Calculated properties

- tetragonal GdCoSi₃ in #107: DFT-PBEsol electronic density of states near the Fermi level (within about 0.4 eV) 0.364 states/eV per atom, spin polarization near EF -13.23 %, largest single-site spin moment (m_max) 6.917 μB
- monoclinic Cs₂Po₅ in #12: DFT-PBEsol (remark: without LO-TO splitting) highest-frequency Γ mode without LO–TO splitting 88 cm^-1
- orthorhombic Nb₂Co₃Cu in #40, (010) facet, t_film = 8.2 Å: DFT (r2SCAN) avg. NN distance rNN 2.466 Å, height difference between the highest and lowest nuclei in the film 6.775 Å, minimum atomic pair distance r_min 2.299 Å
- A15 Cr₃Ge, Ga substituting for Ge (GaGe), 1 in every 8 substituted: DFT (r2SCAN) electronic density of states near the Fermi level (within about 0.4 eV) 0.708 states/eV per atom
- orthorhombic Sr₅Ag₃ in #69, Ba substituting for Sr (BaSr) (4-fold site), 1 in every 20 substituted: r²SCAN+SOC electronic density of states near the Fermi level (within about 0.4 eV) 0.692 states/eV per atom
- rhombohedral Fe₂Co₂Ge in #166: DFT-PBEsol volume per atom 11.2 Å³ per atom
- Sr2ZnSi2O7 in P-421m, B substituting for Si, 1 in 8: DFT-PBEsol theoretical largest eigenvalue gap in the neighborhood of the Fermi level 3.742 eV, theoretical gap between the highest occupied and lowest unoccupied levels 0.200 eV
- Nb5Mo4Al in P4/mmm, (110) surface, 9.1 Å film: r²SCAN+SOC work function 4.60 eV